First-principles data

1. underdense amorphous InGaZnO4 of density 4.75 g/cm³, O atom (bonded to 1 In and 3 Ga; 3.41 Å from the defect) at an O vacancy holding one H (charge -1; as H on metal; the missing O was bonded to 1 In, 1 Ga and 2 Zn; nearest metals Zn at 1.7 Å, Ga at 2.0 Å, Zn at 2.3 Å, In at 2.5 Å and Zn at 3.2 Å): LAK on r2SCAN geometries (remark: such values missed their lab check; a learned potential made the glass; it may ionize in a larger cell; metals trap two of the electrons, and in HSE06 such forms are almost never as stable as charge +1; the sign means little, as η is near 1) ¹⁷O quadrupole coupling constant (C_Q) 3.10 MHz
2. gas-phase dissociative electron attachment e⁻ + AlMe(OAc) → Al(OAc) + CH3⁻: PBE0-D3(BJ)//ωB97X-D3(BJ) (remark: not checked against measurements) thermochemical onset at 0 K 2.04 eV
3. Mo in Im-3m, unsupported (111) film with a thickness of 1.37 nm, made, 15 atomic layers, 300 K, current along [10-1]: DFT (r2SCAN) (remark: not checked against measurements) ballistic-limit G/W 8.21 G₀/nm, conductance per unit cross-section in the ballistic limit 0.466 ×10¹⁵ S/m², bulk-normalized ballistic conductance per area 0.405, ratio of electrical conductivity to that of the bulk for a common constant relaxation time 0.126
4. 3C-SiC in F-43m, S on C's site, in its lowest form at each charge: hybrid DFT (HSE06) (remark: not checked against measurements) one third of the trace of the isotropic elastic dipole tensor, Tr(P)/3, in the +2 charge state with the Fermi energy at the valence-band edge (positive if the defect expands the lattice) 13.7 eV
5. amorphous SiO2 with 4.1×10¹⁴ OH/cm², reaction ethanedithiol → C2H5S2* + H* (by S-H scission, opening one of the surface's Si-O bonds; ethanedithiol = 1,2-ethanedithiol), 1.45 nm² cell, gas at 10 Pa: transition-state theory on HSE06-D3(BJ)//r2SCAN+rVV10 (remark: r2SCAN+rVV10 missed its lab check on sticking probabilities; one patch of a glass that a learned potential made; the product can fall back, so it assumes a further step that takes 1 s; the slab has a lower form) log10 of the site-normalized net reaction rate in s⁻¹ at 150 °C, with competing channels neglected -7.5, log10 of the site-normalized net reaction rate in s⁻¹ at 250 °C, with competing channels neglected -8.7, log10 of the site-normalized net reaction rate in s⁻¹ at 350 °C, with competing channels neglected -9.5, log10 of the site-normalized net reaction rate in s⁻¹ at 450 °C, with competing channels neglected -10.0
6. a free-standing (011) film of 8 cation layers cut from monoclinic (P21/c) HfO2, with 1 × (O added as a peroxide) on each face per 37 Å² cell: HSE06 on r2SCAN+rVV10 geometries (remark: not checked against measurements; the k-mesh can miss a band edge) two-surface average ionization energy (IE) 8.02 eV, average electron affinity (EA) of the top and bottom surfaces 2.63 eV, calculated energy gap (counting any surface states) 5.39 eV
7. amorphous Al2O3 with 7.2×10¹⁴ OH/cm², reaction O-H* + Hf(MeCp)2Me2 → O-Hf(MeCp)Me2* + MeCpH (Hf(MeCp)2Me2 = dimethylbis(methylcyclopentadienyl)hafnium), 2.22 nm² cell, gas at 10 Pa: transition-state theory on rev-vdW-DF2//r2SCAN+rVV10 (remark: this method missed its lab check on sticking probabilities; includes a surface proton's move; one patch of a glass that a learned potential made; the slab has a lower form; with estimated vibrations) log10 of the site-normalized net reaction rate in s⁻¹ at 150 °C, with competing channels neglected -3.2, log10 of the site-normalized net reaction rate in s⁻¹ at 250 °C, with competing channels neglected -3.2, log10 of the site-normalized net reaction rate in s⁻¹ at 350 °C, with competing channels neglected -3.2, log10 of the site-normalized net reaction rate in s⁻¹ at 450 °C, with competing channels neglected -3.1
8. gas-phase dissociative ionization e⁻ + GaMe2Br → GaMe2 + Br⁺ + 2 e⁻: PBE0-D3(BJ)//ωB97X-D3(BJ) (remark: not checked against measurements) thermochemical onset at 0 K 15.85 eV
9. gaseous NbCl5(PH3)⁺, doublet, in loosely held pieces, cation of: pentachloro(phosphine)niobium: ωB97X-D3(BJ) (remark: DFT may falsely share the charge between the ion's pieces) Hirshfeld charge q(Nb) 0.77 e, lowest Cl Hirshfeld atomic charge -0.10 e, highest q_Hirshfeld among the Cl atoms -0.03 e, unpaired spin population on niobium from Hirshfeld analysis 0.02, minimum Hirshfeld atomic spin population ρ_s(Cl) 0.01, maximum Hirshfeld atomic spin population for Cl 0.28
10. amorphous In-Ga-Zn oxide (In:Ga:Zn = 3:1:2), O atom (bonded to 1 In and 2 Ga; 2.29 Å from the defect) at an O vacancy holding one H (charge -1; as H on metal; the missing O was bonded to 2 In, 1 Ga and 1 Zn; nearest metals Zn at 1.9 Å, Ga at 2.0 Å, In at 2.1 Å, In at 2.4 Å and Ga at 3.4 Å): HSE06 on r2SCAN geometries (remark: such values missed their lab check; a learned potential made the glass; it may ionize in a larger cell; metals trap two of the electrons, and in HSE06 such forms are almost never as stable as charge +1) ¹⁷O quadrupole coupling constant (C_Q) -4.76 MHz
11. gas-phase CO⁺ formation via e⁻ + Mn(CO)5 → Mn(CO)4 + CO⁺ + 2e⁻: ωB97M-V//ωB97X-D3(BJ) (remark: not checked against measurements; the double hybrid and the other functionals disagree; a ground state's spin is unsure) thermochemical onset at 0 K 15.93 eV
12. CH3C(CH2)NC(CH3)NC(CH2)CH3* -> CH3C(CH2)NC(CH3)NC(CH2)CH2* + H* on δ-Ni2Si(100) with Ni termination, in the b < a < c setting: rev-vdW-DF2 (remark: not checked against measurements) ΔE_r (each adsorbed species calculated separately) 0.29 eV
13. SrAlGe in P-6m2, r2SCAN structure: r2SCAN + spin-orbit coupling + Boltzmann transport with a constant relaxation time (remark: the same calculation in r2SCAN missed its lab check on Hall coefficients for a constant mean free path; the lattice has imaginary phonons at 295 K in one or more functionals; the mean Hall coefficient's sign depends on the scattering that is assumed) initial slope dρ_H/dB of the ordinary Hall resistivity for B ∥ a at 295 K (negative if electron-like) 0.593 ×10⁻¹⁰ m³/C, normal Hall coefficient at 295 K in a weak magnetic field parallel to c (negative for n-type conduction) -0.366 ×10⁻¹⁰ m³/C, orientationally averaged weak-field ordinary Hall coefficient at 295 K 0.273 ×10⁻¹⁰ m³/C
14. the reaction HCOOH* → HCOO* + H* on Rh(111): rev-vdW-DF2 (remark: this method missed its lab check) forward barrier E_a,fwd, referenced to the adsorbed reactant 0.40 eV, transition-state energy relative to the gas-phase reactant -0.34 eV
15. layer of adsorbed C2H5 on aluminum-terminated RuAl (100), 1.07 nm² cell: r2SCAN+rVV10//rev-vdW-DF2 (remark: not checked against measurements) average formation energy per adsorbed species at 0.9 per square nanometre, relative to CH4 and H2 in the gas phase 0.96 eV, average formation energy per adsorbed species at 2.8 per square nanometre, relative to CH4 and H2 in the gas phase 0.96 eV, average formation energy per adsorbed species at 3.7 per square nanometre, relative to CH4 and H2 in the gas phase 0.96 eV, average formation energy per adsorbed species at 4.7 per square nanometre, relative to CH4 and H2 in the gas phase 0.99 eV, average formation energy per adsorbed species at 5.6 per square nanometre, relative to CH4 and H2 in the gas phase 1.04 eV, average formation energy per adsorbed species at 6.5 per square nanometre, relative to CH4 and H2 in the gas phase 1.19 eV
16. amorphous In-Ga-Zn oxide (In:Ga:Zn = 4:2:3), Ga atom (bonded to 4 O; 3.26 Å from the defect) at an O vacancy (charge +2; the missing O was bonded to 2 In, 1 Ga and 1 Zn; nearest metals Zn at 2.0 Å, In at 2.2 Å, Ga at 2.3 Å, In at 2.6 Å and Zn at 3.1 Å): LAK on r2SCAN geometries (remark: such values missed their lab check; a learned potential made the glass) ⁷¹Ga quadrupole coupling constant (C_Q) 20.5 MHz
17. dangling bond of Si3≡Si• type near the Si(001)/HfO2 interface, 0.7 Å into the Si from interface 2, the lower (001) face of Si against HfO2, total charge 0, reaction: Si• + NH3 → Si-NH2 + H: DFT (r2SCAN) (remark: one path at one site in one model; the released atom ends up bonded, not free; more than one step, with one saddle converged; not checked against measurements) ΔE_TS vs. DB⁰ + NH3(g) 0.37 eV
18. diamond (C), In_C, charge +1, 2 unpaired electrons, no free-carrier scattering, 1e20 defects/cm³: PBEsol (partly with r2SCAN force constants) + T-matrix and Boltzmann transport (remark: the same calculation in r2SCAN missed its lab check on dopants that give free carriers; leaves out scattering by the defect's spin or reorientation; rough, as its spin state depends on the k-points) phononic thermal conductivity k_ph at 200 K 501 W m-1 K-1, phononic thermal conductivity k_ph at 400 K 344 W m-1 K-1, phononic thermal conductivity k_ph at 600 K 325 W m-1 K-1
19. elementary step cyclo[C(CC)CHCHC(CH2)CHCH]* + O* -> cyclo[C(CC)CHCHC(CH)CHCH]* + OH* on the Ru(0001) surface: RPBE//rev-vdW-DF2 (remark: not checked against measurements) ΔE_r (each adsorbed species calculated separately) 0.73 eV
20. the gas-phase reaction AlH3(NEtMe2) → AlH3 + NEtMe2: a collision-limit estimate on PBE0-D3(BJ) (remark: not checked against measurements) common logarithm of an upper bound on the high-pressure-limit rate constant in s⁻¹ at 200 °C 3.1, common logarithm of an upper bound on the high-pressure-limit rate constant in s⁻¹ at 300 °C 5.7, common logarithm of an upper bound on the high-pressure-limit rate constant in s⁻¹ at 400 °C 7.4
21. pristine NiSi(010) in the Pnma setting with b as the smallest lattice parameter, surface Ni atom (bonded to 4 Si, and to 2 C of the adsorbate; 0.2 Å above the adsorbate-free surface's top heavy atom) beside intact adsorbed acetylacetone (enol), coverage 0.89 per nm²: r2SCAN on r2SCAN+rVV10 geometries (remark: the thin slab distorts; the surface is metastable, as it has a lower form) initial-state Bader charge of Ni (no core hole) -0.35 e, Bader charge of Ni with the core hole (hole charge included) 0.00 e
22. otherwise H-terminated Si(110), reaction SiH2CH3* + H* → SiH2* + CH4(g) (elimination from an adsorbed fragment; the group's CH3 leaves with the other site's H) at two bonded surface atoms (Si-SiH2CH3 and Si-H), 1.25 nm² cell: r2SCAN+rVV10 (remark: its k-points omit Γ, so the gap may be too wide; other bonds change too; the path's product lies well above the lowest) slab HOMO energy vs. vacuum after reaction (any gas-phase product removed) -4.73 eV, vacuum-aligned lowest empty level of the slab after reaction and purge of any gaseous product -4.11 eV
23. reaction GeH3Cl(g) + e⁻ → GeH2Cl(g) + H⁻(g): r2SCAN-D4//ωB97X-D3(BJ) (remark: not checked against measurements) thermochemical onset at 0 K 2.70 eV
24. gaseous MoOF4, name: tetrafluorooxomolybdenum: ωB97M-V without VV10//ωB97X-D3(BJ) molecular dipole moment 0.24 D